Computed values

HoB12 in Fm-3m by PBEsol+U -> N(E) within ~0.4 eV of EF 0.076 states/eV per atom, degree of spin polarisation around EF -2.43 %, largest local spin magnetic moment μ_spin 4.007 Bohr magnetons
NbMnPt14 in P4/mmm, point defect Vac_{Pt}[0] (site 2 of 5), 32-atom supercell by r2SCAN+rVV10 -> N(E) within ~0.4 eV of EF 0.982 states/eV per atom, degree of spin polarisation around EF 6.19 %, largest local spin magnetic moment μ_spin 4.143 Bohr magnetons
NbCo3Ni3Al in Amm2 by r2SCAN meta-GGA -> N(E) within ~0.4 eV of EF 0.706 states/eV per atom, degree of spin polarisation around EF -43.62 %, largest local spin magnetic moment μ_spin 1.440 Bohr magnetons
TiSe in P-6m2, Te substituting for Se, 1 in 18 by HSE06 hybrid DFT -> N(E) within ~0.4 eV of EF 0.175 states/eV per atom
TaRu5Al4 in P4/mmm, neutral Ru-on-Ta antisite, 40-atom cell by r2SCAN+SOC -> N(E) within ~0.4 eV of EF 0.627 states/eV per atom
Pt2Si in I4/mmm by vdW-DF3-opt2 (remark: doubtful) -> N(E) within ~0.4 eV of EF 0.272 states/eV per atom
Pt4LiCu11 in Ama2, distant pair by DFT (PBEsol) -> N(E) within ~0.4 eV of EF 0.456 states/eV per atom, pair interaction energy (negative = attractive) 0.019 eV
Sr2PtZn3Ga4 in P-4m2 by BEEF-vdW -> N(E) within ~0.4 eV of EF 0.446 states/eV per atom
Sc2Pt2In in P4/mbm, point defect In_{Sc}[0], 30-atom supercell by r2SCAN+D3(BJ)+SOC -> N(E) within ~0.4 eV of EF 0.556 states/eV per atom
Hf3Ta2NbC6 in P3m1, Ti substituting for Hf (site 2 of 3), 1 in 9 by r2SCAN meta-GGA -> N(E) within ~0.4 eV of EF 0.240 states/eV per atom
ZrTi3Pt4Si4 in Pm, point defect Vac_{Pt}[0] (site 3 of 4), 24-atom supercell by r2SCAN meta-GGA -> N(E) within ~0.4 eV of EF 0.435 states/eV per atom
beta′-Mg9Si5, point defect In_{Si} (site 3 of 3), 1 in every 10 substituted by DFT (PBEsol) -> N(E) within ~0.4 eV of EF 0.198 states/eV per atom
ordered Sn0.6Si0.4 in Imma by DFT-LDA -> N(E) within ~0.4 eV of EF 0.094 states/eV per atom
CaLa2SnN in P2/m, point defect P_{N}, 1 in every 6 substituted by DFT-LDA -> N(E) within ~0.4 eV of EF 0.537 states/eV per atom
HfTaSe in P4/nmm by r2SCAN+D3(BJ)-ATM -> N(E) within ~0.4 eV of EF 0.529 states/eV per atom
La2NiS in Cmcm by rev-vdW-DF2 -> N(E) within ~0.4 eV of EF 0.733 states/eV per atom
In5AlN4P2 in P3m1, Zn substituting for In (site 5 of 5), 20% Zn by r2SCAN+SOC -> N(E) within ~0.4 eV of EF 0.141 states/eV per atom
Ca2RhIn3 in R-3m, point defect Ti_{Ca}, 1 in every 8 substituted by r2SCAN+D3(BJ) -> N(E) within ~0.4 eV of EF 0.539 states/eV per atom, degree of spin polarisation around EF 12.10 %, largest local spin magnetic moment μ_spin 1.718 Bohr magnetons
Ca2Cu3O5 in Cmmm, point defect Y_{Ca}, 1 in every 8 substituted by HSE06 hybrid DFT -> N(E) within ~0.4 eV of EF 0.184 states/eV per atom
MnRh3Ga2 in P2/m by HSE12s -> N(E) within ~0.4 eV of EF 0.163 states/eV per atom, degree of spin polarisation around EF -3.32 %, largest local spin magnetic moment μ_spin 4.394 Bohr magnetons
LaY2Ga6 in P-31m, neutral La-on-Y antisite, 27-atom cell by DFT-LDA -> N(E) within ~0.4 eV of EF 0.466 states/eV per atom
Cu2C3S3 in P-1, point defect Si_{C} (site 3 of 3), 8.33% Si doping by vdW-DF3-opt2 -> N(E) within ~0.4 eV of EF 0.229 states/eV per atom
TiAu2Sn in P4/mmm, neutral Ti-on-Sn antisite, 32-atom cell by DFT (PBEsol) -> N(E) within ~0.4 eV of EF 0.795 states/eV per atom
L12-ordered CrPt3, point defect Ge_{Cr}, 1 in every 8 substituted by r2SCAN meta-GGA -> N(E) within ~0.4 eV of EF 1.056 states/eV per atom, degree of spin polarisation around EF 48.01 %, net magnetic moment of the simulation cell (spin only) 21.98 Bohr magnetons, largest local spin magnetic moment μ_spin 3.225 Bohr magnetons
Ta3Mo in P-1, point defect Vac_{Ta}[0] (site 3 of 3), 32-atom supercell by MS-PBEl -> N(E) within ~0.4 eV of EF 0.995 states/eV per atom
BaPdCu5P2 in P4/mmm, point defect P_{Pd}[0], 36-atom supercell by TM -> N(E) within ~0.4 eV of EF 0.396 states/eV per atom
CaLa2Cu4Si4 in Immm, point defect La_{Cu}[0] (4-fold site), 33-atom supercell by r2SCAN meta-GGA -> N(E) within ~0.4 eV of EF 0.443 states/eV per atom
Sr2Ti2O5 in P4/mmm by r2SCAN+rVV10 -> N(E) within ~0.4 eV of EF 0.320 states/eV per atom
Mn3Al9Ga in C2/m, pair arrangement: intermediate by HSE06 hybrid DFT -> N(E) within ~0.4 eV of EF 0.323 states/eV per atom, degree of spin polarisation around EF -15.35 %, net magnetic moment of the simulation cell (spin only) 13.69 Bohr magnetons, largest local spin magnetic moment μ_spin 3.002 Bohr magnetons
MgPtSn in F-43m, point defect Vac_{Pt}[0], 24-atom supercell by optB86b-vdW -> N(E) within ~0.4 eV of EF 0.435 states/eV per atom
AlB2-type TaB2 by DFT (PBEsol) -> N(E) within ~0.4 eV of EF 0.326 states/eV per atom
SnSTe in I4_1md, point defect Te_{Sn}[0], 24-atom supercell by AM05 -> N(E) within ~0.4 eV of EF 0.334 states/eV per atom